DFT results

At the MS0 level, Pb2 S8 Ti1 V1 (space group P-3m1) shows a calculated E_g of 0.0 eV.

At the PBEsol level, Ta5Ag3 (space group C2/m) (+1.6% biaxial strain in the (010) plane, other dimensions held) shows a calculated E_g of 0.0 eV.

According to vdW-DF2, Hf1 Ta2 Te6 (space group C2/m) has a calculated E_g of 0.0 eV.

In the lab, unstrained La2O3 (P-3m1) shows a band gap of 6.0 eV. At the HSE06 level, A-lanthanum(III) oxide (shear strain of +5.4% between the [11-20] and [1-100] directions) shows a calculated E_g of 5.2 eV.

According to DD-RSH-CAM, C2H8ClNOGe (space group P-1) (at p = 1.5 GPa) has a calculated E_g of 7.7 eV.

At the r²SCAN level, C13H11Br2N2Sb (space group Cm) (-1% biaxial strain in the (001) plane) shows a calculated E_g of 2.2 eV.

At the HSE06 level, Ba1 Cd2 Cs2 S4 (space group C2/m) shows a calculated E_g of 2.9 eV.

According to WC, C2 V2 W1 (space group Cmc21) has a calculated E_g of 0.0 eV.

At the HISS level, Cr1 Hf1 Na1 Te4 (space group Cm) (spins antiparallel between neighbouring (010) planes) shows a calculated E_g of 0.7 eV.

According to MS1, C4 N5 Se3 (space group P-1) (biaxial ε_∥ = +2%, (001) plane) has a calculated E_g of 0.0 eV.

At the PBEsol level, Cd2 Hg1 Mg3 Se6 (space group P3m1) shows a calculated E_g of 0.7 eV.

At the HSEsol level, Al1 As1 Ga1 N1 (space group Pmm2) (Pmm2 configuration, 67% heteroatomic pairs) shows a calculated E_g of 0.0 eV.